Computed values

Crystal & Space group & Theory & Electronic permittivity by r2SCAN \\
\hline
PbSnF6 & R-3 & r²SCAN & 2.81 \\
tetragonal BiOBr & P4/nmm & r²SCAN & 6.04 \\
ICl3 & P-1 & r²SCAN & 4.21 \\
Hg2GeO4 & Fddd & r²SCAN & 4.60 \\
Li2ThN2 & P-3 & r²SCAN & 6.31 \\
AgScS2 & P-3m1 & r²SCAN & 9.12 \\
Ge2P2S6 & C2/m & r²SCAN & 7.64 \\
La2SF4 & R-3m & r²SCAN & 3.84 \\
CsAlBr4 (cesium tetrabromoaluminate) & Pnma & r²SCAN & 2.76 \\
Rb2TaO3(OH) & Cm & r²SCAN & 3.41 \\
BaZn3V2O8(OH)2 & R-3m & r²SCAN & 3.79 \\
TeCl4 (tellurium tetrachloride) & Pna21 & r²SCAN & 4.06 \\
NaLaO2 (sodium lanthanum oxide) & R-3m & r²SCAN & 3.58 \\
CaMgHf2N4 & R-3m & r²SCAN & 7.64 \\
CsAg2PS4 & C2 & r²SCAN & 5.01 \\
CaHgOCl2 & C2/m & r²SCAN & 3.51 \\
AgBi(CO3)2 & R-3 & r²SCAN & 3.76 \\
CaPbClF3 & P4/nmm & r²SCAN & 3.38 \\
CsC2O2 & C2/m & r²SCAN & 2.65 \\
KBeP & P63/mmc & r²SCAN & 5.70 \\
NaBiP2S6 & Pc & r²SCAN & 6.79 \\
LaCuS2 & P21/c & r²SCAN & 8.31 \\
ScGa3O6 & R3 & r²SCAN & 4.16 \\
KBaNbO4 & Cm & r²SCAN & 4.10 \\
AgIF4 & I4/mcm & r²SCAN & 3.17 \\
MgGa2Ge2O8 & P21/c & r²SCAN & 3.04 \\
GeSi5P4 & Imm2 & r²SCAN & 8.44 \\
BiBr3 (bismuth tribromide) & C2/m & r²SCAN & 4.56 \\
BaZnB2O5 & C2 & r²SCAN & 2.87 \\
SrY2O4 & Pnma & r²SCAN & 3.86 \\
LiMgSb & Pnma & r²SCAN & 9.39 \\
BaSn2S3 & Cm & r²SCAN & 8.89 \\